formula & case & theory & result \\
\hline
transition state of the gas-phase protolysis Pt(MeCp)(CH3)3 + PH3 → Pt(CH3)3(PH2) + MeCpH & singlet path; MeCpH: 1-methylcyclopentadiene & ωB97X-D3(BJ) & r_H–C (forming bond) 1.34 angstrom; forming-bond H-C Mayer BO 0.49 \\
reactant complex of the gas-phase protolysis ScCp2Cl + HCl → ScCpCl2 + CpH & singlet state & ωB97X-D3(BJ) & H–C distance (bond formed in the reaction) 3.30 angstrom; H-C Mayer bond order (bond formed by the reaction) 0.00 \\